{"compound": "atomic W adsorbed on W(110)", "method": "rev-vdW-DF2", "nearest-neighbor distance from adsorbate W to surface W [Å]": 2.46}